Simulation summary

According to HSE06 on r2SCAN geometries, an In atom (neighbours O at 2.10, 2.15, 2.16, 2.20, 2.25 and 2.32 Å; nearest metal In at 3.14 Å; 4.61 Å from the defect) at an O vacancy holding one H (charge 0; as H on metal; the missing O was bonded to 1 In and 3 Zn; nearest metals Zn at 2.0 Å, Zn at 2.0 Å, In at 2.2 Å, Zn at 2.8 Å and In at 3.0 Å) in amorphous indium gallium zinc oxide with an atomic ratio of In:Ga:Zn = 3:1:1 (remark: not checked against measurements; a learned potential made the glass; it may ionize in a larger cell; this method's Ga and In couplings were 30 to 70% too small in two measured radicals; the isotropic part lacks core polarization; this form is never the stable one in HSE06) has a ¹¹⁵In isotropic hyperfine coupling constant of 79.0 MHz, a ¹¹⁵In HFCC (smallest-magnitude principal component) of 74.0 MHz, a principal value of A(¹¹⁵In) with the second-largest magnitude of 75.0 MHz and a ¹¹⁵In hyperfine coupling tensor principal component (largest in magnitude) of 87.0 MHz.